| Crystal | Space group | System | Functional | Remark | Formation energy [eV] |
|---|---|---|---|---|---|
| orthorhombic SrMg$_{5}$In$_{2}$ | Immm | neutral $\mathrm{Mg_{In}}$, 24-site supercell, all Δμ = 0 relative to the elemental phases | hybrid DFT (HSE06) | doubtful: it includes the strain energy of another functional's geometry | 1.0 |
| V3Zn2N | P4132 | neutral Zn-on-V antisite, 24-atom cell, from the pure elements | BEEF-vdW | - | 2.1 |
| hexagonal KAs$_{4}$O$_{6}$Br | P6/mmm | neutral $\mathrm{Cu_{i}}$, 36-site supercell, all Δμ = 0 relative to the elemental phases | DFT-PBEsol | - | 2.3 |
| Eu2Sn2O7 | Fd-3m | neutral O vacancy (next to 4 Eu), 44-atom cell, from the pure elements | DFT (r2SCAN) | - | 3.7 |
| LaYGa2Al2 | P-3m1 | neutral La vacancy, 24-atom cell, from the pure elements | DFT (LDA) | doubtful: it includes the strain energy of another functional's geometry | 4.3 |
| YSc2InN4 | P2/m | neutral In-on-Y antisite, 32-atom cell, from the pure elements | PET-OMat-S (machine-learned potential) | - | 4.0 |
| monoclinic HfMnO$_{4}$ | P2/c | neutral $\mathrm{V_{Mn}}$, 24-site supercell, all Δμ = 0 relative to the elemental phases | SCAN+rVV10 | not the ground state; doubtful: it includes the strain energy of another functional's geometry | 12.2 |
| tetragonal BaIr$_{4}$Ge$_{6}$ | I-42m | neutral $\mathrm{V_{Ir}}$, 33-site supercell, all Δμ = 0 relative to the elemental phases | hybrid DFT (HSE06) | doubtful: it includes the strain energy of another functional's geometry | 2.6 |
| Au2GeSb | R-3m | neutral Au vacancy, 28-atom cell, from the pure elements | DFT (r2SCAN) | - | 0.3 |
| monoclinic Pd$_{4}$CuIn | C2/m | neutral $\mathrm{Cu_{Pd}}$ (next to 2 Cu, 3 In and 7 Pd), 36-site supercell, all Δμ = 0 relative to the elemental phases | DFT-PBEsol | - | 0.2 |
| Ag2SnSiTe4 | Fmm2 | neutral Sn vacancy, 32-atom cell, from the pure elements | DFT-PBEsol | - | 0.8 |
| monoclinic Bi$_{2}$InO$_{4}$F | C2/m | neutral $\mathrm{V_{O}}$ (4-fold site), 24-site supercell, all Δμ = 0 relative to the elemental phases | r2SCAN+D4 | - | 4.1 |
| tetragonal BaNi$_{4}$Au$_{8}$ | I4/mmm | neutral $\mathrm{B_{i}}$, 26-site supercell, all Δμ = 0 relative to the elemental phases | SCAN+rVV10 | doubtful: it includes the strain energy of another functional's geometry | 0.5 |
| rhombohedral Sc$_{2}$SnAs | R-3m | neutral $\mathrm{Sc_{Sn}}$, 28-site supercell, all Δμ = 0 relative to the elemental phases | DFT-PBEsol | - | 2.1 |
| tetragonal LaRuIn$_{5}$ | P4/mmm | neutral $\mathrm{Ru_{i}}$, 28-site supercell, all Δμ = 0 relative to the elemental phases | DFT (r2SCAN) | - | 1.1 |
| tetragonal In$_{5}$NAs$_{4}$ | I-4 | neutral $\mathrm{As_{i}}$, 30-site supercell, all Δμ = 0 relative to the elemental phases | DFT (r2SCAN) | - | 3.0 |
| orthorhombic MgZn$_{2}$O$_{3}$ | Pmn2$_{1}$ | neutral $\mathrm{V_{Mg}}$, 48-site supercell, all Δμ = 0 relative to the elemental phases | hybrid DFT (HSE06) | doubtful: it includes the strain energy of another functional's geometry | 9.6 |
| orthorhombic distrontium stannate | Pbam | neutral $\mathrm{Sr_{i}}$, 28-site supercell, all Δμ = 0 relative to the elemental phases | DFT-PBEsol | - | 3.1 |
| hexagonal Ti$_{2}$MoC$_{2}$Si | P6$_{3}$mc | neutral $\mathrm{Si_{C}}$ (next to 3 Mo and 3 Ti), 48-site supercell, all Δμ = 0 relative to the elemental phases | hybrid DFT (HSE06) | doubtful: it includes the strain energy of another functional's geometry | 2.9 |
| tetragonal Sc$_{2}$HfPt$_{9}$ | P4/mmm | neutral $\mathrm{V_{Pt}}$ (site 4 of 4), 24-site supercell, all Δμ = 0 relative to the elemental phases | DFT (LDA) | doubtful: it includes the strain energy of another functional's geometry | 2.7 |
| YbCrO3 | Pnma | neutral O vacancy (4-fold site), 40-atom cell, from the pure elements | DFT (r2SCAN) | doubtful: it includes the strain energy of another functional's geometry | 6.1 |
| tetragonal Ca$_{2}$IrPd$_{3}$Ga$_{4}$ | P-4m2 | neutral $\mathrm{Ir_{i}}$, 30-site supercell, all Δμ = 0 relative to the elemental phases | PET-OMAD-S (machine-learned potential) | - | 1.1 |
| hexagonal ordered Zr$_{3}$Ga$_{0.5}$Al$_{0.5}$ | P-6m2 | neutral $\mathrm{V_{Zr}}$ (site 2 of 2), 24-site supercell, all Δμ = 0 relative to the elemental phases | DFT (r2SCAN) | - | 1.9 |
| orthorhombic VGa$_{2}$O$_{4}$ | Imma | neutral $\mathrm{O_{i}}$, 28-site supercell, all Δμ = 0 relative to the elemental phases | DFT (r2SCAN) | - | -0.7 |
| hexagonal Zr$_{6}$CoSn$_{2}$ | P-62m | neutral $\mathrm{Zr_{Sn}}$, 27-site supercell, all Δμ = 0 relative to the elemental phases | TM | doubtful: it includes the strain energy of another functional's geometry | 2.1 |
| Pb3SnSe4 | Pmn21 | neutral Se vacancy (site 3 of 3), 32-atom cell, from the pure elements | DFT (r2SCAN) | - | 2.4 |
| trigonal ScHf$_{3}$N$_{2}$ | P-3m1 | neutral $\mathrm{N_{i}}$, 36-site supercell, all Δμ = 0 relative to the elemental phases | r2SCAN+D3(BJ) | - | -4.1 |
| orthorhombic MnFePt$_{2}$Ni$_{4}$ | Pmm2 | neutral $\mathrm{V_{Ni}}$ (site 4 of 4), 32-site supercell, all Δμ = 0 relative to the elemental phases | SevenNet-l3i5 (machine-learned potential) | - | 1.3 |
| orthorhombic Ga$_{5}$AlN$_{6}$ | Pmm2 | neutral $\mathrm{O_{i}}$, 48-site supercell, all Δμ = 0 relative to the elemental phases | DFT (r2SCAN) | - | 1.8 |
| monoclinic lutetium digermanate | C2/m | neutral $\mathrm{V_{O}}$ (site 2 of 3), 33-site supercell, all Δμ = 0 relative to the elemental phases | DFT (r2SCAN) | - | 4.5 |
| orthorhombic ordered Sn$_{0.5}$Ge$_{0.25}$Si$_{0.25}$ | Ama2 | neutral $\mathrm{Si_{Ge}}$, 32-site supercell, all Δμ = 0 relative to the elemental phases | MACE-MPA-0 (machine-learned potential) | - | 0.2 |
| hexagonal CaMg$_{6}$Cu$_{6}$ | P6/mmm | neutral $\mathrm{Ca_{Mg}}$ (12-fold site), 39-site supercell, all Δμ = 0 relative to the elemental phases | hybrid DFT (HSE06) | doubtful: it includes the strain energy of another functional's geometry | 1.6 |